Simulation summary

Calculations on R-3m Sb(0001) on Fm-3m K2S(111) with r2SCAN+rVV10 (remark: this method failed a lab check: work of separation) yield a work of separation of 0.22 J/m².
Calculations on Fd-3m La2Zr2O7(110) on F-43m BeSe(110) with r2SCAN+rVV10 yield a work of separation of 1.06 J/m², a shortest distance across of 1.54 Å and an interface dipole of -1.75 eV.
With r2SCAN+rVV10, we obtain for BaCu2Se2(001) (Pnma) with a Sn(110) (I41/amd) overlayer (remark: this method failed a lab check: work of separation) a work of separation of 1.33 J/m².
Calculations on BeO(11−20) (wurtzite type) covered by Ru(0001) with r2SCAN+rVV10 (remark: this method failed a lab check: a work of adhesion's change between two substrates) yield a work of separation of 0.92 J/m², a work of adhesion (at most twice the metal's surface energy) of 0.92 J/m² and a contact angle of 136 degrees.